Task: estimate the r²SCAN result for CaIn3Ge4 (calcium indium germanide) (I-4m2).
Answer: volume 27.4 Å³/atom

Q: What does r²SCAN give for CuGaO (copper gallium oxide) (P4/nmm)?
A: The volume is 12.1 Å³/atom.

Task: estimate the r²SCAN result for MnAl3Ge (manganese aluminum germanide) (Pmm2) (NSP calculation).
Answer: volume 15.3 Å³/atom

Task: estimate the r²SCAN result for Mn2Fe3F15 (manganese iron fluoride) (C2/c).
Answer: volume 12.4 Å³/atom

Task: estimate the r2SCAN+rVV10 result for Si3B10C (Cm).
Answer: volume 9.6 Å³/atom

Q: What does HSE06+D3 give for AlNbMoO7 (aluminum niobium molybdenum oxide) (P21)?
A: The volume is 11.3 Å³/atom.

Q: What does r²SCAN give for the Mn-Au-Ga compound Mn2AuGa (Fm-3m)?
A: The volume is 15.7 Å³/atom.

Q: What does r²SCAN give for Cd4Rb3P2F5 (I4/mmm)?
A: The volume is 19.2 Å³/atom.

Q: What does r²SCAN give for CoAgSnGe2 (cobalt silver tin germanide) (Pmmn)?
A: The volume is 17.8 Å³/atom.

Q: What does r2SCAN+rVV10 give for ScSn2Bi3 (P3m1)?
A: The volume is 32.5 Å³/atom.

Task: estimate the r2SCAN+rVV10 result for MgNiGe3As4 (P1).
Answer: volume 19.9 Å³/atom

Q: What does GGA-PBEsol give for Pt4Ge (platinum germanide) (P4/mbm)?
A: The volume is 15.0 Å³/atom.